{"compound": "monoclinic ZrO2", "space_group": "P21/c", "system": "Cl on O's site next to Nb on Zr's site, charge 0, spin 1, on the O site with 3 Zr at a mean 2.09 Å, about C1 symmetry, nucleus: Zr with 6 O at 2.04 to 2.26 Å and 1 Cl at 2.62 Å, 3.6 Å from the atom with the most spin", "method": "PBEsol on HSE06 geometries", "remark": "not checked against measurements", "CQ(⁹¹Zr) [MHz]": -37.3}
{"compound": "free-standing (001) slab of polar orthorhombic (Pca21) Hf0.5Zr0.5O2 with 6 cation layers", "system": "polar axis c, Hf and Zr in alternate planes, 1×2 cell, with 2 × (OH⁻ added on the positive face and H⁺ added on the negative face), doped with 2 Dy for Hf and 1 O vacancy per 53 Å² cell, dopants in the outermost cation layer at the polarization's positive face", "method": "LDA on r²SCAN+rVV10 geometries", "remark": "not checked against measurements; includes a lasting rearrangement of the host", "solution energy per Dy from bixbyite-type (C-type) Dy2O3, precipitating monoclinic HfO2 [eV per Dy]": -0.288}